Calculated properties

Formula  Space group  System  Functional  Remark  Result
Fe2Rh6B  Fm-3m  aluminum-for-boron substitution, sublattice concentration 1/4  PBEsol  -  density of states within about 0.4 eV of the Fermi energy 0.950 states/eV per atom; degree of spin polarisation around EF -6.44 %; net magnetic moment of the simulation cell (spin only) 32.94 Bohr magnetons; maximum spin magnetic moment on a single atom 3.302 Bohr magnetons
Pd3AuP8  R-3  sulfur-for-phosphorus substitution (next to 1 P and 3 Pd), x_S = 12.5%  HSE06  -  density of states within about 0.4 eV of the Fermi energy 0.298 states/eV per atom
CaCuO2  P4/mmm  Pt substituting for Ca, 1 in 8  r2SCAN  -  c-axis length 3.242 Å; mean dopant-site bond length (CN = 8) 2.488 Å; relative change in volume per atom 1.372 %
Mg4Au2Ag3  P-3m1  mercury-for-silver substitution (14-fold site), sublattice concentration 1/12  WC  doubtful: it includes the strain energy of another functional's geometry  ΔE_sub -0.35 eV